{"compound": "PdPtNi₂GeSi", "space_group": "P4mm", "method": "HSE06", "volume [Å³ per atom]": 12.9}
{"compound": "Ba₂AlTaO₆", "space_group": "Fm3̄m", "system": "uniaxial strain ∥ [001]: +0.5%", "method": "r²SCAN", "energy relative to the unstrained cell [meV/atom]": 0.142, "uniaxial stress, positive in tension [GPa]": 0.906}
{"compound": "TaWSi₂", "space_group": "Amm2", "method": "PBEsol", "density [g/cm³]": 12.00, "mean distance to the nearest neighbour [Å]": 2.504, "lattice constant a [Å]": 4.092, "lattice constant b [Å]": 3.149, "lattice constant c [Å]": 9.041, "mean distance from the Si site to its 12 nearest neighbours [Å]": 2.792}
{"compound": "GaAl₂PN₂", "space_group": "P3m1", "method": "PBEsol", "density of states within about 0.2 eV of the Fermi level [states/eV per atom]": 0.114}
{"compound": "Sr2Ir2AlSi", "space_group": "P4mm", "system": "-4.5% biaxial strain in the (001) plane, other dimensions held", "method": "PBEsol", "remark": "without LO-TO splitting", "top optical phonon [cm⁻¹]": 397}
{"compound": "Sr₄SnTe₅", "space_group": "I4/mmm", "system": "uniaxial strain ∥ [001]: +0.75%", "method": "r²SCAN", "remark": "doubtful", "mean electronic relative permittivity": 9.042, "long-wavelength refractive index (mean over directions)": 3.007}
{"compound": "LaSc2Zn", "space_group": "P4mm", "method": "AM05", "density of states within about 0.2 eV of the Fermi level [states/eV per atom]": 1.400, "mean Fermi velocity [10⁵ m/s]": 2.015}
{"compound": "Lu2N", "space_group": "I41/amd", "method": "PBEsol", "density of states within about 0.2 eV of the Fermi level [states/eV per atom]": 0.872, "shear modulus (Hill average) [GPa]": 68.03, "Young's modulus (Hill average) [GPa]": 167.8, "elastic constant C11 [GPa]": 208.5, "elastic constant C12 [GPa]": 57.88, "elastic constant C13 [GPa]": 68.12}